Relaxed structures from a DFT study of the reaction SiH3CH3* → SiH2CH3* + H* on Si-terminated NbSi2(10-12) precovered with 7.8 CH3 per nm²

They can include metastable forms and reference structures, such as a clean host or a free molecule. Learned potentials proposed many of the starting structures, and made any amorphous part.

A slab (C12H36Nb27Si60), relaxed in rev-vdW-DF2 with the first 45 atoms held:
135
Lattice="14.3393 0 0 -4.658 10.7008 0 0 0 25" pbc="T T F"
Si 10.837 1.617 6
Si 6.56 2.243 6.037
Si -0.275 5.184 6
Si 9.787 5.81 6.037
Si 2.952 8.751 6
Si -1.325 9.377 6.037
Si 13.782 0.504 6.487
Si 2.67 4.071 6.487
Si 5.897 7.638 6.487
Nb 8.364 0.541 6.881
Si 4.105 1.081 6.863
Nb 11.592 4.108 6.881
Si 7.332 4.648 6.863
Nb 0.479 7.674 6.881
Si 10.559 8.215 6.863
Nb 0.284 2.986 7.313
Nb 3.511 6.553 7.313
Nb 6.738 10.12 7.313
Nb 1.702 0.082 7.744
Nb 4.929 3.648 7.744
Nb 8.156 7.215 7.744
Si 9.119 3.031 7.763
Si -1.993 6.598 7.763
Si 1.234 10.165 7.763
Si 12.238 1.901 8.138
Si 1.126 5.468 8.138
Si 4.353 9.035 8.138
Si 6.803 2.023 8.588
Si 2.526 2.649 8.626
Si 10.03 5.59 8.588
Si 5.753 6.216 8.626
Si -1.082 9.157 8.588
Si 8.981 9.783 8.626
Si 9.748 0.911 9.076
Si -1.364 4.478 9.076
Si 1.863 8.045 9.076
Nb 4.331 0.947 9.47
Si 0.071 1.487 9.451
Nb 7.558 4.514 9.47
Si 3.298 5.054 9.451
Nb 10.785 8.081 9.47
Si 6.525 8.621 9.451
Nb 10.589 3.393 9.901
Nb -0.523 6.96 9.901
Nb 2.704 10.526 9.901
Nb 12.004 0.492 10.288
Si 5.071 3.412 10.31
Si 8.319 7.021 10.316
Nb 4.124 7.611 10.337
Si -2.78 10.571 10.349
Nb 0.892 4.051 10.355
Si 8.222 2.29 10.68
Si 11.397 5.857 10.681
Si 0.328 9.419 10.697
Si 2.8 2.443 11.122
Si 4.953 10.225 11.146
Si 1.754 6.661 11.2
Si 12.853 3.029 11.278
Si 5.939 6.005 11.296
Si 9.208 9.589 11.253
Si 5.711 1.293 11.691
Si 8.905 4.914 11.778
Si -2.189 8.523 11.791
Nb 6.777 8.569 11.943
Nb 0.353 1.313 12.045
Nb 3.541 4.889 12.024
Si -0.842 5.489 12.05
Si 10.394 1.924 12.126
Si 2.519 8.995 12.133
Nb 6.57 3.741 12.346
Nb 9.814 7.334 12.383
Nb 3.325 0.283 12.504
Nb 7.978 0.812 12.795
Nb 11.142 4.431 12.815
Nb 0.084 7.95 12.79
Si 12.068 0.359 12.921
Si 4.524 7.789 12.917
Si 1.239 5.293 13.137
Si 7.441 6.364 13.246
Si 4.37 2.67 13.253
Si -3.654 9.877 13.432
Si 1.929 2.768 13.617
Si 8.833 3.12 13.559
Si -2.246 6.726 13.65
Si 1.02 10.282 13.552
Si 5.326 10.018 13.793
H -1.135 4.021 14.132
H 3.858 5.535 14.176
H 11.694 2.968 14.335
Si 13.584 1.55 14.367
C 4.047 6.628 14.351
H 9.369 7.678 14.388
C 9.566 8.782 14.582
H 3.268 0.163 14.736
C 12.715 3.216 14.71
H 8.556 9.204 14.671
H 3.148 7.042 14.82
C -2.276 10.193 14.832
H 7.641 0.851 14.905
C 0.916 6.053 14.881
H 0.739 7.169 14.883
H 10.339 4.713 15.026
C 6.662 0.277 15.051
C 9.608 3.868 15.149
H 4.859 6.637 15.088
C 7.232 6.207 15.164
H 0.025 5.598 15.326
H -1.895 9.262 15.262
C 2.009 3.025 15.539
H 6.675 5.317 15.492
H 6.727 7.107 15.542
H 1.752 0.012 15.571
H 6.024 0.996 15.588
H 1.76 5.911 15.569
H 8.228 6.187 15.627
C -2.151 6.828 15.593
H 10.05 8.741 15.569
H 10.103 3.074 15.725
C 5.549 9.745 15.686
H 2.284 10.148 15.717
H 12.623 3.526 15.762
H 2.83 3.716 15.783
H 8.802 4.295 15.757
H 6.512 9.274 15.935
H 2.214 2.067 16.04
H 1.074 3.435 15.952
H -1.977 5.809 15.971
H 11.215 7.153 15.989
H -1.371 7.478 16.012
H 4.74 9.114 16.089
H 10.155 0.018 16.2
C 13.627 0.88 16.157
H 9.372 10.576 16.311
H 12.595 0.894 16.544
H -0.127 1.583 16.772
